{"compound": "Sc6FeCoAg4", "space_group": "Amm2", "method": "DFT-r2SCAN", "average distance d_avg from Fe to the 8 nearest atoms [Å]": 2.758}